We ran DFT-r2SCAN on Au$_8$GaZn$_5$ in I$\bar{4}$, tetragonal and found that its average Bader charge of Au is -0.48 e, its average Bader charge of Zn is 0.63 e and its average Bader charge of Ga is 0.69 e.
When Fr2CoSiO4 in Cmc21 is calculated with r2SCAN+U, the highest spin moment in any atom-centred sphere is 2.47 μB and the min E(other magnetic orders) − min E(altermagnetic orders) is -0.6 meV per magnetic atom.
We ran DFT-HSE06 on C$_{16}$H$_{15}$BrN$_2$O in P$\bar{1}$, triclinic and found that its calculated electronic band gap is 3.62 eV.
When Li$_3$PuSe$_8$Y$_3$ in R$\bar{3}$m, rhombohedral is calculated with r2SCAN+rVV10, the enthalpy of formation is -1.86 eV per atom.
When B$_4$FeY in Pbam, orthorhombic is calculated with DFT-r2SCAN, the ⟨V$_{Bader}$⟩(Y) is 12.3 Å^3, the ⟨V$_{Bader}$⟩(Fe) is 9.9 Å^3 and the ⟨V$_{Bader}$⟩(B) is 8.8 Å^3.
When Ca$_5$Mg$_2$Sr in Immm, orthorhombic is calculated with DFT-r2SCAN, the elastic constant C$_{11}$ is 23.9 GPa, the elastic constant C$_{12}$ is 13.7 GPa, the elastic constant C$_{13}$ is 12.1 GPa, the elastic constant C$_{22}$ is 32.8 GPa, the elastic constant C$_{23}$ is 15.1 GPa and the elastic constant C$_{33}$ is 32.0 GPa.
We ran DFT-r2SCAN on Al$_4$CoNiSc$_2$ in Amm2, orthorhombic and found that its width of the photon-energy range with hyperbolic dispersion is 0.00 eV and its mean interband ε″ (800–2500 nm) is 30.
We ran DFT-r2SCAN on AgGa$_2$Pd$_7$ in I4/mmm, tetragonal and found that its imaginary part of the interband dielectric function at 0.5 eV is 46, its imaginary part of the interband dielectric function at 0.75 eV is 41, its imaginary part of the interband dielectric function at 1 eV is 31, its imaginary part of the interband dielectric function at 1.25 eV is 26, its imaginary part of the interband dielectric function at 1.5 eV is 24 and its imaginary part of the interband dielectric function at 2 eV is 18.